DFT results

- Mg₃HgS₄ (Pmn2₁), Va(S), at (0.24, 0.34, 0.13) on the 4b Wyckoff position: r2SCAN with HSE06 band edges (remark: further charges may be stable) (2+/0) CTL above the VBM 1.61 eV, (2+/0) CTL below the CBM 1.61 eV
- Pd₇Se₂ (P2₁/c), (100)-oriented surface, Pd-terminated, with Se beneath: r2SCAN E_vac − EF 4.93 eV
- CaBi4O9 (P2/c), self-trapped electron: r2SCAN EST 0.45 eV, level position below the CBM 1.19 eV, distortion energy E_dist 0.74 eV
- AgMg2InTe4 (I-42m), Sn on In's site: HSE06 (+/0) CTL above the VBM 1.29 eV, (+/0) CTL below the CBM 0.77 eV, (0/-) CTL above the VBM 1.67 eV, (0/-) CTL below the CBM 0.38 eV
- Sr3GaN3 (P63/m), Sr on Ga's site, in the growth that favours it most: r2SCAN with HSE06 band edges defect formation energy at mid-gap 3.14 eV
- cubic yttrium oxide, substitutional manganese on the yttrium site, Wyckoff position 8a (0, 0, 0): HSE06 E_ZPL (electron capture, initial charge 0) 3.05 eV, dFC (electron capture, initial charge state 0) 1.65 eV, average vibrational quantum for electron capture by a centre of charge 0 61 meV, lower-bound Huang-Rhys factor for capture of an electron by the defect with charge 0 27.1, classical energy barrier to non-radiative electron capture by the defect in charge state 0 0.30 eV, luminescence peak if a centre of charge 0 captures an electron radiatively 1.40 eV
- calcium stannate (CaSnO₃) (Pnma), La(Ca): HSE06 (remark: further charges may be stable) (+/0) CTL above the VBM 4.16 eV, (+/0) CTL below the CBM 0.02 eV
- ZnAlAsS (R3m), Va(Zn): r2SCAN with HSE06 band edges (remark: further charges may be stable) N_unpaired (q = -1) 1, N_unpaired (q = -2) 0.00